DFT results

Compound  Space group  System  Method  Formation energy [eV]
MoIrSi  #62  neutral vacancy on the iridium sublattice (V(Ir)), 24-atom simulation cell, with respect to the elemental phases  r²SCAN  2.27